Calculated properties

Task: estimate the ωB97X-D3(BJ) result for the product complex of the gas-phase ligand exchange Ni(acac)2 + AlI3 → Ni(acac)I + Al(acac)I2 (triplet; acac: acetylacetonate).
Answer: oxygen–aluminum interatomic distance for the additional bond joining the reactants 1.80 angstrom, Mayer bond order (MBO) of the additional O–Al bond linking the reactants 0.72, overall charge on the first reactant's atoms by Hirshfeld (stockholder) partitioning 0.37 e and summed atomic spin populations Σρ_spin of the reactant 1 fragment 1.84